Simulation summary

Mn9Te2Cl16 (Pnnm) by r²SCAN+rVV10 => net magnetic moment 0.00 μB per atom
Cu3SF (Amm2) by r²SCAN+rVV10 => net magnetic moment 0.00 μB per atom
rock-salt MnO (Fm-3m) by r²SCAN => net magnetic moment 0.00 μB per atom
AuGaSiO5 (Pnnm) by r²SCAN => net magnetic moment 0.00 μB per atom